First-principles data

formula; space group; case; theory; remark; result
carbon; Fd-3m; Mg–vacancy pair (VC–MgC), charge -3, spin 1/2, about Ci symmetry, nucleus: C with 4 C at 1.53 to 1.55 Å, 4.45 Å from the atom with the most spin, mean of 2 alike; HSE06; -; "isotropic ¹³C hyperfine coupling a 8.98 MHz; axial ¹³C hyperfine coupling b (A∥ = a + 2b) 1.42 MHz; net spin on the atom (in its Voronoi cell) 0.010 electrons; net s spin on the atom (in its PAW sphere) 0.001 electrons; net p spin on the atom (in its PAW sphere) 0.007 electrons"
amorphous Ga-Zn-O with Ga:Zn = 2:1; -; "O atom (bonded to 2 Ga and 1 Zn; 2.90 Å from the defect) at an O vacancy (charge +2; the missing O was bonded to 2 Ga and 1 Zn; nearest metals Ga at 2.1 Å, Zn at 2.1 Å, Ga at 2.5 Å, Zn at 2.8 Å and Ga at 3.1 Å)"; r²SCAN; "not checked against measurements; a learned potential made the glass; includes a lasting rearrangement of the glass; without the cell's charged background, about 0.2 eV higher per unit of positive charge; with the core hole its sign may differ"; "initial-state O 1s binding-energy shift (relative to its element's mean in the defect-free film) -0.20 eV; initial-state O 1s binding-energy shift (relative to the same atom without the defect) 0.14 eV"
originally adsorbate-free Ge(100) with buckled dimer rows in p(2×2) order, with 1.6 S nm⁻² added by adsorption; -; removal of one surface atom as GeS(g), 1.28 nm² cell; r2SCAN+rVV10; "not checked against measurements; a rebuilt layer, which a real surface needn't reach; an upper bound"; removal energy (at the easiest site found, with any ligands taken from the surface) 1.93 eV
α-cristobalite SiO2(101) with a single-silanol density of 4.9 nm⁻²; -; "band of the bend of OH bonded to Si (mixed with the Si-O stretch of OH bonded to Si; motion of the slab's own bonds; the 3rd highest in wavenumber of 3 such; one mode per cell) at the reacting site after the step O-H* + HfCp(NMe2)3 → O-Hf(C5H5)(NMe2)2* + HNMe2, 1.6 nm² cell"; rev-vdW-DF2; "such values missed their lab check in r2SCAN+rVV10; the product may have lower forms"; harmonic wavenumber 977 cm-1
SiHCl3* → SiCl3* + H* on Ni/Si-terminated NiSi(111) with 1.7 preadsorbed CH2CHCH2 per nm²; -; 1.16 nm² cell; RPBE//rev-vdW-DF2; the reactant is unbound in this method, so this means little; activation barrier from the adsorbed reactant 0.44 eV
GaAlAs2 (P-4m2) with Si on 6.25% of the Al sites (6.8×10²⁰ cm⁻³); -; ordered alloy, periodic array of neutral dopants, at the undoped r2SCAN lattice, no spin-orbit coupling; TASK on r2SCAN geometries; the same calculation in HSE06 missed its lab check; calculated change in the band gap on doping (between the host-like band edges) -0.034 eV
gas-phase reaction HfCpMe3 → HfCpMe2 + Me; -; -; a collision-limit estimate on CCSD(T)//PBE0-D3(BJ); not checked against measurements; "log10 of an upper bound on the high-pressure rate constant in s⁻¹ (200 °C) -17.8; log10 of an upper bound on the high-pressure rate constant in s⁻¹ (300 °C) -11.6; log10 of an upper bound on the high-pressure rate constant in s⁻¹ (400 °C) -7.3"
Si-N bond breaking by 2 HF (aqueous, Si3N4 cluster model Si(OH)F2-NHSiH3); -; 3 further explicit waters, etchant at 1 mol/L, its parts already together, associative path; ωB97M-V/SMD//B3LYP-D4; "this method missed its lab check; ωB97M-V's Si-N barriers are far below those from measured etch rates"; "gas-phase electronic part of the Gibbs energy barrier at 25 °C 14.6 kJ/mol; continuum solvation part of the Gibbs energy barrier at 25 °C -37.6 kJ/mol; zero-point part of the Gibbs energy barrier at 25 °C 6.9 kJ/mol; thermal enthalpy part of the Gibbs energy barrier at 25 °C -0.7 kJ/mol; entropic (-TΔS) part of the Gibbs energy barrier at 25 °C 55.8 kJ/mol"
monoclinic zirconia; P21/c; pair made of a Ti-for-Zr substitution and a Mg-for-Zr substitution (TiZr–MgZr), charge -2; r²SCAN; such values missed their lab check; initial-state O 1s binding-energy shift from the perfect crystal (one atom 4.1 Å from the defect's centre, the higher in value of 2 sorts there) -0.44 eV
interstitial H near the interface of SiO2 on GaN(1-100); -; 3.3 Å into the amorphous SiO2 from interface 1, bonded to 1 O at charge +1, bonded to 1 Si at charge -1; HSE06; "one site in one model; shallow levels aren't counted; its depth differs with its charge"; stable charge across the gap of GaN 1 e
ordered Hf0.5Zr0.5O2; Pc; pair made of a Sc-for-Hf substitution and a C-for-O substitution (ScHf–CO), an ordered alloy, in its lowest form at each charge; HSE06; "the pair may not be bound; not checked against measurements"; "relaxation volume (charge -3, Fermi level at the valence band top) 10.7 Å³; relaxation volume (charge -3, Fermi level at the conduction band bottom) 5.5 Å³; slope of the formation energy with tensile biaxial strain in the (001) plane (charge -3, Fermi level at the valence band top) -149 meV/%; slope of the formation energy with tensile strain under uniaxial stress along [100] (charge -3, Fermi level at the valence band top) 27 meV/%"
anatase TiO2(001) with a terminal hydroxyl coverage of 4.7 OH/nm²; -; reaction O-H* + SiH2(NEt2)2 → O-SiH2(NEt2)* + HNEt2 (first ligand exchange), 1.28 nm² cell; r2SCAN+rVV10; -; zero-point correction to the reaction energy (from the separated reactants to the separated products) 0.03 eV